First-principles data

CsRbAg4I6 (space group Amm2, No. 38), +2.4% uniaxial strain along [010], other dimensions held by GGA-PBEsol -> mean electron effective mass 0.26 m_e